Relaxed structures from a DFT study of these cases:
- C on O's site with added H near the interface of amorphous Al2O3 on amorphous InGa3Zn2O8
- C on O's site near the interface of amorphous Al2O3 on amorphous InGa3Zn2O8

They can include metastable forms and reference structures, such as a clean host or a free molecule. Learned potentials proposed many of the starting structures, and made any amorphous part.

A periodic cell (Al52CGa30HIn10O157Zn20, charge +5), relaxed in r2SCAN:
271
Lattice="11 0 0 0 11 0 0 0 25.3497" pbc="T T T"
Ga 8.276 3.906 0.206
O 7.809 9.402 0.234
O 0.263 9.904 0.314
In 2.478 3.886 0.413
O 5.472 7.12 0.4
Zn 7.305 0.301 0.657
Zn 3.582 0.702 0.733
Ga 5.502 5.22 0.944
Ga 9.542 9.151 0.927
O 8.853 5.507 1.047
Ga 3.431 7.301 0.972
O 5.817 3.24 1.197
O 3.646 5.435 1.16
In 10.925 6.21 1.217
O 1.518 7.723 1.181
O 9.009 2.874 1.561
O 2.977 2.318 1.71
Zn 10.938 2.896 1.673
O 0.375 1.026 1.751
Zn 1.472 9.656 1.897
O 3.286 10.197 1.88
O 8.962 10.562 2.181
O 6.229 0.393 2.308
O 0.706 4.516 2.327
O 9.82 7.822 2.297
Ga 6.046 2.172 2.644
Zn 8.223 6.491 2.64
O 3.977 7.811 2.732
O 6.004 5.566 2.754
O 7.164 8.076 2.988
Ga 10.303 0.412 3.111
Zn 8.714 3.828 3.15
Ga 5.606 7.295 3.418
Ga 2.805 2.049 3.488
In 7.311 10.045 3.527
O 0.384 9.864 3.58
Ga 3.907 10.009 3.568
O 4.63 2.645 3.864
O 7.334 2.625 3.873
Zn 4.743 4.676 3.892
O 0.889 6.779 3.873
Ga 10.646 8.122 3.926
Ga 1.194 4.88 4.061
O 8.744 5.378 4.195
Zn 2.748 7.171 4.173
O 10.054 1.861 4.264
O 2.94 0.455 4.35
O 1.719 2.998 4.601
O 3.058 5.269 4.623
O 5.452 9.779 4.575
O 2.979 8.903 4.99
O 8.631 10.747 5.036
Ga 8.323 1.617 5.08
Zn 1.552 10.276 5.077
O 5.243 7.144 5.248
Ga 5.41 2.551 5.564
O 10.115 8.194 5.649
O 5.904 4.32 5.652
Zn 10.833 2.879 5.813
O 0.481 4.791 5.824
O 6.589 1.21 5.901
Ga 4.566 8.75 5.976
In 7.913 5.031 6.07
O 8.773 2.922 6.424
In 2.424 4.022 6.468
Zn 4.889 5.809 6.607
Zn 10.891 6.547 6.561
O 4.013 2.373 6.812
In 9.232 9.694 6.794
O 1.134 10.533 6.885
O 4.395 10.469 7.13
Ga 6.209 10.886 7.078
Zn 2.436 0.923 7.206
O 9.251 5.909 7.346
O 7.18 9.357 7.315
O 1.125 2.5 7.404
O 1.481 7.299 7.459
O 3.524 5.127 7.778
O 6.519 5.864 7.761
O 4.423 7.952 7.756
Ga 1.145 9.008 7.921
O 9.387 0.362 8.206
In 8.316 2.174 8.34
O 10.36 8.901 8.441
O 6.287 1.17 8.524
Ga 4.622 2.031 8.567
Zn 2.873 6.697 8.69
In 6.446 7.807 8.725
Ga 4.093 9.534 8.743
Zn 9.304 5.076 9.008
O 3.033 1.323 9.127
Ga 0.731 2.601 9.202
O 9.992 3.19 9.333
Ga 6.017 4.895 9.268
O 2.356 9.521 9.269
O 7.593 3.919 9.472
O 4.884 3.464 9.691
O 5.593 9.514 9.791
Ga 9.77 7.973 9.895
Ga 9.862 0.053 9.991
O 5.17 6.349 10.033
O 8.016 7.526 9.995
Zn 6.673 0.04 10.229
O 1.771 3.799 10.216
O 10.291 6.241 10.255
Zn 2.387 0.123 10.466
O 0.513 1.091 10.452
O 8.317 1.063 10.531
O 2.209 7.053 10.631
Ga 3.478 3.633 10.834
O 10.057 9.505 10.99
O 5.109 0.883 11.12
In 0.92 5.47 11.191
In 8.649 3.062 11.262
Zn 7.97 6.626 11.734
Ga 4.615 6.559 11.788
Ga 2.168 8.392 11.945
O 2.789 10.144 12.025
C 4.935 1.593 12.121
O 10.536 3.433 12.074
O 3.64 4.965 12.075
O 3.841 2.304 12.217
O 8.07 4.773 12.213
Ga 0.308 1.754 12.298
O 6.212 7.059 12.489
O 10.201 0.466 12.909
O 3.664 7.703 12.92
Ga 9.982 9.433 12.931
O 8.571 8.141 13
O 0.644 8.376 13.07
O 0.575 5.611 13.21
Zn 4.323 9.706 13.152
O 8.05 2.173 13.537
Ga 6.212 1.971 13.614
O 1.211 2.631 13.663
Zn 4.126 4.138 13.747
Ga 6.864 8.238 13.724
O 6.023 3.785 13.847
Al 0.037 4.044 13.815
O 6.154 10.018 13.813
Al 7.819 4.207 13.86
H 2.482 0.978 14.171
Al 0.666 7.028 14.251
Ga 9.337 0.837 14.631
O 9.468 4.109 14.65
O 9.655 9.954 14.717
O 7.492 5.663 14.875
O 3.423 9.261 14.856
O 2.163 0.798 15.064
O 4.194 5.682 15.119
Al 3.783 7.51 15.074
O 5.393 1.374 15.217
O 2.094 6.77 15.194
O 5.779 7.583 15.202
O 3.236 3.326 15.426
O 10.358 7.177 15.395
Al 6.246 10.828 15.431
Al 1.4 2.43 15.546
O 0.855 4.209 15.592
Al 2.205 10.147 15.622
O 10.508 1.893 15.745
Al 5.88 5.717 15.693
Al 2.502 5.077 15.788
Al 8.818 6.395 15.813
O 7.87 0.383 15.865
Al 9.966 8.861 16.062
O 8.293 8.107 16.197
O 0.715 9.478 16.197
Al 4.708 2.693 16.272
Al 9.753 3.49 16.373
O 5.788 4.063 16.581
O 5.68 9.71 16.619
Al 6.628 8.151 16.804
O 8.13 2.798 16.984
O 8.996 5.101 17.026
O 3.897 7.723 17.068
O 6.653 6.298 17.284
O 2.875 10.402 17.295
Al 7.32 4.327 17.445
Al 7.938 1.13 17.494
O 1.595 2.293 17.475
O 2.539 5.224 17.554
Al 4.282 9.357 17.617
O 4.285 1.902 17.77
Al 1.054 9.514 17.945
O 10.505 3.418 18.118
Al 2.719 1.054 18.193
Al 2.88 6.853 18.233
O 10.232 9.044 18.215
O 6.554 0.549 18.39
O 9.442 0.74 18.375
Al 1.193 4.309 18.362
O 1.483 7.91 18.423
Al 10.986 1.713 18.454
O 6.844 8.468 18.54
O 0.983 0.14 18.626
O 0.151 5.71 18.609
Al 9.492 5.018 18.983
Al 7.271 6.779 18.995
O 9.009 6.806 19.143
Al 10.75 7.376 19.076
O 7.6 4.618 19.152
Al 5.204 1.432 19.306
O 4.59 9.49 19.325
Al 9.497 10.256 19.388
Al 6.39 9.89 19.609
O 3.387 0.865 19.821
O 3.61 6.663 19.825
O 1.958 4.154 20.024
O 0.553 1.888 20.167
O 6.053 2.742 20.221
O 6.086 6.273 20.178
O 8.033 10.17 20.266
Al 1.033 0.147 20.526
Al 6.253 4.516 20.552
O 2.07 9.692 20.56
O 5.677 0.303 20.688
O 9.879 4.653 20.689
Al 3.008 5.37 20.84
O 0.159 7.445 20.785
Al 3.802 10.288 20.803
O 10.483 10.34 20.806
Al 5.04 7.438 21.018
Al 1.352 2.977 21.247
O 6.283 8.742 21.234
O 4.435 4.474 21.408
Al 1.722 8.145 21.545
Al 6.686 1.607 21.576
Al 0.113 5.769 21.613
O 3.664 8.42 21.808
O 1.908 6.252 21.903
Al 7.663 9.616 21.918
O 8.341 2.316 21.957
Al 8.916 4.153 22.114
O 7.248 4.8 22.058
O 1.032 0.431 22.296
O 2.709 2.407 22.268
O 0.531 3.995 22.394
Al 10.646 10.201 22.633
O 3.92 10.918 22.572
Al 4.19 3.259 22.658
O 9.133 9.048 22.734
O 7.117 0.114 22.809
O 5.158 6.681 22.795
O 5.645 2.283 22.885
O 9.829 5.929 22.857
O 0.862 8.85 23.048
Al 2.5 0.812 23.092
Al 6.589 5.809 23.356
Al 9.303 7.446 23.548
Al 4.238 8.068 23.458
Al 5.431 10.923 23.534
Al 8.721 1.677 23.585
O 10.037 0.522 23.941
O 9.324 3.559 23.909
O 7.589 7.154 23.949
O 5.493 9.203 24.041
Al 0.084 3.981 24.068
O 4.087 3.472 24.413
O 2.933 8.011 24.603
O 6.597 4.628 24.735
O 2.154 0.523 24.753
Al 5.737 2.607 24.783
Al 1.091 8.404 24.79
O 7.543 1.979 24.89
O 5.227 0.84 25.036
O 0.932 5.196 24.993
O 10.303 7.725 24.987
Al 6.633 8.236 25.017
O 0.617 2.619 25.067
Al 0.45 0.76 25.268

A periodic cell (Al52CGa30HIn10O157Zn20, charge +7), relaxed in r2SCAN:
271
Lattice="11 0 0 0 11 0 0 0 25.3497" pbc="T T T"
Ga 8.213 3.848 0.248
O 7.771 9.373 0.246
O 0.258 9.886 0.323
In 2.446 3.883 0.443
O 5.422 7.108 0.407
Zn 7.249 0.271 0.559
Zn 3.592 0.688 0.732
Ga 5.485 5.216 0.938
Ga 9.526 9.115 0.909
O 8.818 5.452 1.039
Ga 3.406 7.271 0.997
O 5.883 3.246 1.214
O 3.633 5.414 1.22
In 10.876 6.172 1.158
O 1.495 7.695 1.197
O 8.954 2.826 1.631
O 3.071 2.32 1.7
Zn 10.893 2.876 1.721
O 0.41 1.018 1.782
Zn 1.486 9.61 1.881
O 3.228 10.315 2.015
O 9.009 10.519 2.143
O 6.258 0.381 2.249
O 0.702 4.524 2.296
O 9.818 7.752 2.276
Ga 6.106 2.138 2.631
Zn 8.207 6.424 2.641
O 6.048 5.576 2.737
O 3.988 7.849 2.751
O 7.197 8.04 2.986
Ga 10.332 0.344 3.1
Zn 8.692 3.774 3.22
Ga 5.624 7.299 3.42
In 7.353 10.027 3.43
Ga 2.911 1.996 3.453
O 0.394 9.783 3.58
Ga 3.948 9.977 3.622
O 4.728 2.6 3.907
Zn 4.866 4.63 3.893
O 1.002 6.788 3.943
Ga 10.665 8.03 3.874
O 7.33 2.507 4.001
Ga 1.293 4.901 3.994
O 10.13 1.806 4.242
O 8.818 5.34 4.215
Zn 2.853 7.197 4.3
O 1.819 3.038 4.448
O 2.986 0.48 4.509
O 5.542 9.81 4.527
O 3.192 5.273 4.621
O 8.698 10.68 4.944
O 3.114 8.933 5.076
Zn 1.529 10.12 5.057
Ga 8.48 1.548 5.156
O 5.298 7.159 5.271
Ga 5.727 2.545 5.524
Zn 0.054 2.837 5.649
O 6.074 4.35 5.642
O 10.036 8.019 5.577
O 0.653 4.752 5.803
Ga 4.791 8.82 6.018
In 8.124 5.038 6.142
O 6.866 1.264 6.188
In 2.663 4.011 6.314
O 9.017 2.931 6.427
Zn 2.95 0.809 6.54
Zn 10.996 6.474 6.48
Zn 5.108 5.792 6.634
In 9.137 9.495 6.636
O 4.286 2.386 6.811
O 1.33 10.628 6.845
O 1.543 2.35 7.052
O 4.622 10.533 7.069
O 1.467 7.476 7.236
O 7.139 9.2 7.254
Ga 6.461 10.9 7.321
O 9.478 5.824 7.485
O 3.599 5.163 7.801
O 6.728 5.853 7.756
O 4.525 8.073 7.801
Ga 1.226 9.149 7.88
O 9.062 0.186 7.998
In 8.569 2.164 8.331
Zn 2.931 7.001 8.315
O 10.409 9.038 8.488
Ga 4.792 2.011 8.594
O 6.512 1.184 8.763
Ga 1.133 2.519 8.766
In 6.437 7.803 8.818
Ga 4.101 9.84 8.786
Zn 9.809 4.941 9.099
O 10.425 3.065 9.229
O 3.678 0.758 9.284
Ga 6.446 4.818 9.263
O 2.393 9.365 9.301
O 5.082 3.549 9.521
Ga 9.983 10.698 9.537
O 7.944 3.794 9.558
O 0.595 0.794 9.651
Ga 3.622 4.677 9.764
Ga 9.909 7.816 9.843
O 5.631 9.567 9.825
O 1.967 3.757 9.886
O 8.149 7.395 9.932
O 5.519 6.149 10.118
O 10.76 6.252 10.203
O 2.91 6.481 10.202
Zn 2.28 0.065 10.485
Zn 6.33 0.208 10.453
O 9.066 1.153 10.61
Ga 10.776 1.994 10.936
O 10.028 9.415 10.958
In 1.375 5.475 11.265
In 8.226 2.936 11.523
Zn 7.554 6.695 11.63
Ga 4.337 6.589 11.66
O 1.391 1.475 11.91
O 3.581 4.827 11.872
O 5.744 1.103 11.985
O 3.029 10.186 12.033
O 10.25 3.308 12.065
O 7.82 4.849 12.172
O 5.85 7.417 12.319
Zn 4.734 10.552 12.641
Ga 9.757 9.095 12.744
C 2.003 2.166 12.809
O 3.242 2.143 12.936
Ga 2.284 8.837 12.933
O 3.253 7.306 13.045
O 8.305 8.023 13.03
O 0.426 5.518 13.127
O 0.494 8.334 13.171
O 8.059 1.796 13.454
Zn 4.079 4.061 13.546
Ga 6.201 1.857 13.583
O 1.271 2.865 13.647
Al 10.775 3.963 13.672
Ga 6.574 8.276 13.745
O 6.006 3.662 13.777
Al 7.615 4.484 13.855
O 6.1 10.088 13.946
Al 0.48 6.875 14.251
O 9.65 10.184 14.26
O 9.221 4.064 14.538
H 2.795 1.015 14.577
Ga 9.101 0.93 14.744
O 2.892 9.154 14.72
O 7.27 5.851 14.852
Al 3.55 7.422 15.018
O 1.983 0.825 15.076
O 4.047 5.598 15.096
O 5.317 1.419 15.209
O 5.523 7.631 15.21
O 1.863 6.66 15.265
O 10.092 7.246 15.266
O 3.059 3.297 15.547
O 10.423 1.921 15.606
O 0.589 4.166 15.611
Al 6.135 10.876 15.556
Al 1.303 2.455 15.664
Al 9.753 9.005 15.659
Al 1.923 10.179 15.689
Al 2.355 5.009 15.812
Al 5.686 5.797 15.776
Al 8.55 6.549 15.915
O 7.83 0.272 15.987
O 8.107 8.351 16.065
O 0.341 9.654 16.245
Al 4.591 2.735 16.309
Al 9.733 3.576 16.309
O 5.708 4.114 16.593
O 5.434 9.749 16.642
Al 6.464 8.269 16.799
O 8.088 2.757 16.903
O 8.872 5.121 16.931
O 3.723 7.704 17.039
O 6.648 6.437 17.221
O 2.705 10.386 17.274
Al 7.282 4.248 17.419
O 1.448 2.273 17.522
Al 7.87 1.145 17.583
O 2.391 5.2 17.572
Al 4.073 9.325 17.668
O 4.165 1.89 17.777
Al 0.761 9.526 18.015
O 10.385 3.44 18.126
Al 2.589 1.032 18.224
Al 2.703 6.848 18.229
O 6.436 0.579 18.378
Al 1.061 4.341 18.439
O 1.33 7.933 18.368
O 9.353 0.786 18.467
O 6.756 8.545 18.524
O 10.102 9.065 18.513
Al 10.883 1.75 18.556
O 0.02 5.736 18.637
O 0.874 0.154 18.689
Al 9.378 5.015 19.03
Al 7.159 6.862 18.985
O 7.522 4.565 19.111
O 8.878 6.789 19.141
Al 10.61 7.4 19.145
Al 5.085 1.435 19.332
O 4.473 9.472 19.349
Al 9.392 10.322 19.528
Al 6.276 9.906 19.648
O 3.279 0.851 19.839
O 3.48 6.677 19.805
O 1.867 4.172 20.059
O 5.974 6.263 20.113
O 0.48 1.913 20.231
O 5.972 2.733 20.225
O 7.901 10.24 20.325
Al 6.173 4.51 20.537
Al 0.949 0.162 20.597
O 1.954 9.683 20.597
O 5.566 0.303 20.697
O 9.804 4.648 20.712
O 0.072 7.423 20.835
Al 3.691 10.265 20.837
Al 2.932 5.385 20.855
O 10.367 10.445 20.933
Al 4.956 7.43 21.011
O 6.221 8.714 21.218
Al 1.31 2.983 21.296
O 4.366 4.488 21.402
Al 6.622 1.597 21.591
Al 1.635 8.138 21.577
Al 0.052 5.752 21.653
O 3.598 8.424 21.812
O 1.847 6.258 21.938
O 8.28 2.318 21.974
O 7.181 4.814 22.029
Al 7.58 9.604 21.955
Al 8.847 4.162 22.141
O 2.672 2.424 22.302
O 0.994 0.451 22.361
O 0.474 4.002 22.419
O 3.854 10.909 22.594
Al 4.147 3.289 22.68
Al 10.584 10.219 22.713
O 7.025 0.102 22.816
O 5.097 6.676 22.779
O 9.06 9.046 22.767
O 5.598 2.31 22.89
O 9.751 5.908 22.88
Al 2.467 0.833 23.132
O 0.803 8.853 23.076
Al 6.529 5.803 23.347
Al 4.184 8.059 23.46
Al 5.365 10.903 23.539
Al 8.715 1.71 23.597
Al 9.239 7.436 23.554
O 9.288 3.545 23.932
O 9.991 0.523 23.998
O 7.527 7.141 23.952
O 5.444 9.188 24.046
Al 0.046 3.965 24.094
O 4.057 3.486 24.441
O 2.9 8.004 24.625
O 6.544 4.614 24.717
O 2.143 0.53 24.794
Al 5.711 2.624 24.774
Al 1.067 8.388 24.798
O 7.517 1.988 24.887
O 5.216 0.841 25.031
O 0.925 5.194 24.968
O 10.262 7.713 24.984
Al 6.585 8.22 25.024
O 0.581 2.617 25.11
Al 0.438 0.753 25.305

A periodic cell (Al52CGa30HIn10O157Zn20, charge +7), relaxed in r2SCAN:
271
Lattice="11 0 0 0 11 0 0 0 25.3497" pbc="T T T"
Ga 8.233 3.835 0.233
O 7.793 9.364 0.229
O 0.274 9.877 0.332
In 2.456 3.861 0.428
O 5.44 7.09 0.396
Zn 7.253 0.254 0.547
Zn 3.614 0.657 0.711
Ga 5.494 5.192 0.921
Ga 9.539 9.105 0.902
O 8.825 5.45 1.005
Ga 3.416 7.252 0.981
In 10.88 6.162 1.128
O 5.886 3.217 1.216
O 3.643 5.395 1.201
O 1.506 7.677 1.19
O 8.957 2.821 1.628
O 3.107 2.298 1.678
Zn 10.892 2.878 1.716
O 0.433 1.022 1.774
Zn 1.5 9.578 1.892
O 3.234 10.309 2.014
O 6.256 0.339 2.231
O 9.021 10.491 2.156
O 0.705 4.534 2.27
O 9.825 7.738 2.263
Ga 6.066 2.089 2.624
Zn 8.217 6.411 2.613
O 6.048 5.542 2.723
O 3.994 7.839 2.726
O 7.191 8.03 2.94
Ga 10.357 0.328 3.076
Zn 8.645 3.727 3.229
Ga 2.883 1.948 3.418
Ga 5.628 7.268 3.374
In 7.355 10.006 3.437
O 0.406 9.774 3.593
Ga 3.946 9.97 3.624
O 4.704 2.544 3.926
Zn 4.856 4.57 3.852
Ga 10.643 8.035 3.872
O 7.29 2.43 4.005
Ga 1.3 4.916 3.963
O 0.996 6.806 3.968
O 10.095 1.778 4.198
O 8.797 5.318 4.183
Zn 2.869 7.185 4.272
O 1.8 3.036 4.367
O 2.939 0.445 4.493
O 5.542 9.866 4.546
O 3.197 5.258 4.576
O 8.659 10.656 4.988
Ga 8.465 1.514 5.148
O 3.138 8.911 5.07
Zn 1.511 10.028 5.118
O 5.331 7.181 5.223
Ga 5.719 2.495 5.547
Zn 0.017 2.844 5.563
O 6.079 4.298 5.617
O 9.977 8.029 5.562
O 0.651 4.746 5.765
Ga 4.825 8.832 6.013
In 8.117 5.05 6.115
In 2.635 3.906 6.244
O 6.905 1.305 6.329
O 9.031 2.954 6.34
Zn 10.973 6.476 6.417
Zn 2.964 0.742 6.492
Zn 5.086 5.772 6.508
In 9.125 9.501 6.691
O 4.263 2.301 6.842
O 1.46 2.241 6.891
O 1.379 10.558 6.905
O 4.612 10.513 7.142
O 1.384 7.51 7.238
O 7.123 9.22 7.313
O 9.471 5.835 7.461
Ga 6.452 10.924 7.476
O 3.626 5.051 7.646
O 6.692 5.917 7.655
O 4.495 8.03 7.752
Zn 2.924 6.851 8.04
Ga 1.166 9.133 8.01
O 9.017 0.22 8.059
In 8.495 2.201 8.21
O 10.339 9.076 8.55
Ga 4.763 1.972 8.642
Ga 1.033 2.336 8.611
In 6.475 7.803 8.823
Ga 4.02 9.686 8.787
O 6.463 1.16 8.912
O 10.393 3.119 9.139
Ga 6.35 4.844 9.101
Zn 9.953 5.028 9.066
O 7.83 3.794 9.403
O 2.317 9.396 9.433
O 3.855 0.645 9.53
O 5.041 3.57 9.514
Ga 9.896 10.786 9.645
O 0.517 0.806 9.663
O 2.064 3.338 9.7
Ga 3.433 4.499 9.707
O 2.963 6.31 9.898
Ga 9.849 7.884 9.931
O 5.478 9.376 9.9
O 8.144 7.332 10.006
O 5.714 6.197 10.154
O 10.819 6.363 10.237
Zn 2.24 0.162 10.551
Zn 5.579 0.055 10.686
O 9.081 1.292 10.717
Ga 10.665 2.259 10.874
O 9.958 9.477 11.031
In 7.528 2.684 11.185
In 1.508 6.063 11.415
Ga 4.374 6.612 11.445
Zn 7.463 6.527 11.68
O 5.997 1.458 11.822
O 1.261 1.668 11.844
O 3.537 4.897 11.796
H 9.507 4.182 11.911
O 10.373 3.682 12.041
O 7.949 4.558 12.116
O 2.889 7.418 12.313
O 3.01 10.533 12.258
O 5.764 7.222 12.491
C 1.92 2.304 12.727
O 3.185 2.286 12.769
Ga 9.703 9.127 12.822
Ga 2.324 9.01 12.882
O 8.257 8.009 13.014
O 0.52 5.705 13.222
O 0.517 8.506 13.253
Zn 4.185 4.141 13.408
Ga 6.247 1.699 13.609
Ga 6.514 8.415 13.646
O 8.073 2.023 13.695
O 1.265 2.931 13.652
Zn 3.574 0.556 13.798
O 5.981 3.548 13.762
Al 7.728 4.139 13.848
Al 10.932 4.153 13.784
O 6.23 10.217 13.93
Al 0.583 7.054 14.329
O 9.585 10.2 14.35
O 9.376 4.116 14.584
O 2.989 9.106 14.702
Ga 9.128 0.97 14.836
O 7.346 5.644 14.777
O 2.053 0.793 15.046
O 4.084 5.649 15.042
O 5.149 1.282 15.118
O 5.59 7.621 15.213
O 1.972 6.733 15.307
O 10.144 7.272 15.278
Al 3.657 7.475 15.31
O 3.099 3.308 15.519
Al 1.393 2.392 15.644
O 0.693 4.183 15.626
Al 5.77 5.723 15.643
Al 6.181 10.823 15.574
O 10.478 1.921 15.697
Al 9.758 9.002 15.738
Al 1.958 10.192 15.663
Al 2.415 5.011 15.798
Al 8.608 6.479 15.785
O 7.82 0.322 16.05
O 8.137 8.273 16.082
O 0.401 9.602 16.229
Al 4.587 2.719 16.278
Al 9.794 3.584 16.342
O 5.735 4.057 16.524
O 5.471 9.703 16.653
Al 6.502 8.193 16.797
O 8.119 2.798 16.931
O 8.938 5.146 16.938
O 3.785 7.706 17.13
O 6.651 6.337 17.18
O 2.74 10.35 17.276
Al 7.294 4.319 17.379
O 1.509 2.296 17.537
Al 7.883 1.19 17.629
O 2.457 5.204 17.566
O 4.212 1.858 17.749
Al 4.129 9.343 17.716
Al 0.819 9.52 17.993
O 10.431 3.446 18.135
Al 2.627 1.022 18.207
Al 2.724 6.829 18.279
O 6.459 0.557 18.394
Al 1.122 4.322 18.421
O 1.37 7.931 18.381
O 9.379 0.799 18.482
Al 10.922 1.748 18.536
O 6.752 8.466 18.528
O 10.137 9.066 18.465
O 0.086 5.731 18.64
O 0.909 0.151 18.666
Al 9.428 5.019 19.004
Al 7.195 6.774 18.974
O 7.534 4.615 19.088
O 8.921 6.787 19.146
Al 10.643 7.397 19.132
Al 5.118 1.419 19.332
O 4.511 9.454 19.388
Al 9.426 10.31 19.504
Al 6.314 9.863 19.658
O 3.327 0.839 19.821
O 3.504 6.669 19.842
O 1.909 4.161 20.056
O 5.989 6.251 20.125
O 0.512 1.899 20.217
O 6.01 2.726 20.212
O 7.941 10.194 20.307
Al 6.192 4.502 20.537
Al 0.972 0.153 20.584
O 1.988 9.683 20.594
O 5.609 0.292 20.707
O 9.825 4.641 20.696
O 0.104 7.424 20.827
Al 3.72 10.263 20.849
Al 2.957 5.37 20.88
O 10.398 10.422 20.914
Al 4.981 7.425 21.016
O 6.247 8.706 21.239
Al 1.333 2.973 21.284
O 4.394 4.468 21.41
Al 6.653 1.589 21.582
Al 0.071 5.747 21.637
Al 1.664 8.132 21.577
O 3.619 8.419 21.822
O 1.862 6.247 21.948
O 8.309 2.304 21.961
O 7.204 4.797 22.028
Al 7.617 9.591 21.951
Al 8.874 4.149 22.128
O 1.011 0.444 22.349
O 2.691 2.411 22.294
O 0.487 3.985 22.403
O 3.877 10.907 22.593
Al 4.171 3.264 22.677
Al 10.61 10.208 22.701
O 7.073 0.093 22.817
O 5.114 6.662 22.783
O 9.093 9.032 22.761
O 5.623 2.286 22.884
O 9.772 5.896 22.869
Al 2.482 0.822 23.125
O 0.832 8.851 23.073
Al 6.547 5.787 23.342
Al 9.258 7.422 23.544
Al 4.207 8.049 23.464
Al 5.399 10.895 23.523
Al 8.729 1.687 23.586
O 9.306 3.531 23.922
O 7.547 7.126 23.945
O 10.014 0.509 23.991
O 5.466 9.181 24.045
Al 0.063 3.952 24.078
O 4.075 3.461 24.435
O 2.918 8 24.624
O 6.554 4.591 24.712
O 2.156 0.513 24.784
Al 5.731 2.606 24.772
Al 1.084 8.384 24.794
O 7.536 1.975 24.881
O 0.944 5.182 24.947
O 5.241 0.822 25.021
O 10.283 7.707 24.971
Al 6.606 8.206 25.018
O 0.597 2.608 25.103
Al 0.455 0.743 25.3
